Crystal	Symmetry	Case	Functional	Remark	Result
H₃O⁺-mediated Cd–Te bond hydrolysis in Cd(OH)(H₂O)₂–TeH (CdTe cluster model) in aqueous solution	-	3 further explicit waters, etchant at 1 mol/L, hydrolysis	LC-ωPBE-D3(BJ)/SMD//B3LYP-D4	this method missed its lab check; the change with temperature is unreliable; the metal has fewer neighbors than in many solids, so may react far more easily than its film; the metal may hold too few waters; ωB97M-V's barriers on metals are below measured ones	log10 of the reaction rate per bond in 1/s from the Eyring equation at 80 °C with 1 M etchant 5.8; log10 of the reaction rate per bond in 1/s from the Eyring equation at 160 °C with 1 M etchant 7.6
cleavage of the Ti–O bond by aqueous OH⁻ in the Ti(OH)₃-OTi(OH)₃ cluster model of TiO₂	-	no further explicit waters, etchant at 1 mol/L, hydrolysis	PBE0-D3(BJ)/SMD//B3LYP-D4	this method missed its lab check; includes the metal's uptake of water; the metal may hold too few waters; with so few waters the separated reactants lie too high, so the etchant seems too reactive; forms with a further bridge, which can be much lower, were left out	Gibbs energy change ΔG for forming the prereaction complex from the separated reactants at 25 °C -94.2 kJ/mol; relative Gibbs free energy of the Ti–O cleavage TS at 25 °C (separated reactants = 0) -55.9 kJ/mol; Gibbs free energy of the product complex relative to the separated reactants at 25 °C -72.8 kJ/mol
a parallel bilayer of Bi2Te3 in AbCaB AbCaB stacking	-	sites lettered from the bottom, anions in capitals	HSE06 on r²SCAN+rVV10 geometries	not checked against measurements	theoretical energy gap 1.18 eV
NiSi	Pnma, no. 62	free-standing (100) slab, 1.28 nm thick,, 20 atomic layers, both faces Si-terminated and cut 0.87 Å above the next Ni layer, with 5.4 F atoms/nm² adsorbed in an ordered layer on the top face, 300 K, current along [001]	PBEsol on rescaled r²SCAN geometries	not checked against measurements	ballistic conductance per unit width 5.30 G₀/nm; ballistic Landauer conductance per cross-sectional area G/A 0.322 ×10¹⁵ S/m²; ballistic conductance per unit area normalised by its bulk value 0.630; fraction of bulk conductivity at the same constant scattering time 0.262; ballistic conductance normalized to the clean-film value in the same crystallographic direction 0.833
reaction SiH3CH3* → CH3* + SiH3* on Si-terminated IrSi(011) (axes b < a < c) precovered with 5.1 F per nm²	-	1.57 nm² cell	optB88-vdW//rev-vdW-DF2	the same calculation in rev-vdW-DF2 missed its lab check on clean surfaces' barriers; it may split as it lands; the barrier may be too high, as the path starts above the reactants' lowest state; the surface itself rearranges; the layer rearranges into a higher form than its reference, and a lower one may exist	E_TS − E_IS, with the adsorbed reactant as initial state 3.01 eV
Al(C₂H₅)₃ on Al-terminated RuAl(100) with a preadsorbed CO density of 7.4 × 10¹⁴ cm⁻²	-	1.07 nm² cell	RPBE//rev-vdW-DF2	the same calculation in rev-vdW-DF2 missed its lab check on clean surfaces; the layer rearranges into a lower form than its reference; it binds differently on the clean surface	change in adsorption energy relative to the clean surface (positive = weaker binding) 1.42 eV
HfF4(100) with one added HfF4 unit	-	reaction Hf(NMe2)* + 3 F* → HfF3(NMe2)(g) at the added Hf atom (originally bonded to 6 F), 1.52 nm² cell	RPBE//r²SCAN+rVV10	not checked against measurements	E_des of the etch product -0.06 eV
β-Si₃N₄(0001) with 6.0 × 10¹⁴ OH/cm² and 6.0 × 10¹⁴ NH/cm²	-	etch step (*N)2Si(OH)2 + H2O(g) + H2O(g) → (*N)Si(OH)3 + *NH + H2O(g) (H2O breaking the Si-N back bond, with a second H2O as the proton's relay; once the site has reacted with 1 H2O; the site also has a dative bond to *NH2), 1.50 nm² cell	RPBE//r²SCAN+rVV10	r2SCAN+rVV10 missed its lab check on barriers; a higher saddle may lie on the way; includes the relief of any strain from the step before; the saddle covers only part of the step; the surface is metastable, as it has a lower form	activation energy from the adsorbed state 1.68 eV; E_TS (relative to separated reactants) 1.17 eV; activation energy of the reverse reaction starting from the adsorbed products 0.46 eV
an O vacancy with added S near the interface of amorphous SiO2 on amorphous InGaZnO4	-	6.4 Å into the amorphous InGaZnO4 from interface 1	TASK	one site in one model; one charge is only metastable; the glass itself may hold the carrier; includes a wider rearrangement of the stack; an unsure charge correction; the same calculation in HSE06 missed its lab check	+5/+4 CTL referenced to the VBM of amorphous InGaZnO₄ -0.39 eV
zinc blende Al0.67Sc0.33N with Zn on 8.33% of the cation sites and Si on 8.33% of the cation sites	-	stress-free, one quasi-random Al24Sc16Si4Zn4N48 cell	LDA	not checked against measurements	cell length a 4.490 Å
amorphous In-Ga-Zn-O (In:Ga:Zn = 2:1:3)	-	In atom (bonded to 5 O; 3.39 Å from the defect) at an O vacancy with one H 2.2 Å away (charge -1; as H on metal; the missing O was bonded to 1 Ga and 2 Zn; the metals nearest to the vacant site are In at 1.6 Å, In at 1.8 Å, Ga at 2.5 Å, Zn at 2.6 Å and Zn at 3.2 Å)	LAK on r²SCAN geometries	such values missed their lab check, which had only other elements; a learned potential made the glass; the structure isn't a minimum in HSE06; metals trap two of the electrons, and in HSE06 such forms are almost never as stable as charge +1; includes a lasting rearrangement of the glass	¹¹⁵In NQCC (C_Q) 203 MHz
Ge dangling bond (backed by two Ge and one Si) with P in place of the Ge near the interface of SiO2 on relaxed Si0.25Ge0.75(001)	-	0.5 Å into the Si0.25Ge0.75 from interface 2	r²SCAN	one site in one model; not checked against measurements	passivation reaction energy (negative if exothermic) exchanging atoms with black P and Ge (Fermi level at mid-gap of Si0.25Ge0.75) -0.83 eV